Calculated properties

HSEsol gives MgZn2Se3 [Cc] an electronic contribution to the dielectric constant of 5.46, a min ω_opt(Γ) of 55 cm-1 and a highest Γ-point phonon frequency including LO–TO splitting of 320 cm-1.